Computed values

## rhombohedral LuScN<sub>2</sub> (space group R-3m)
DFT-r2SCAN results
bulk modulus B: 198 GPa

## BaMgTe2 (space group Pnma)
r²SCAN+rVV10 results
bulk modulus B: 31 GPa

## hexagonal LaAg<sub>2</sub>Al<sub>3</sub> (space group P6/mmm)
DFT-r2SCAN results
bulk modulus B: 90 GPa

## tetragonal BaAu<sub>2</sub>O<sub>4</sub> (space group I4<sub>1</sub>/a)
DFT-r2SCAN results
bulk modulus B: 104 GPa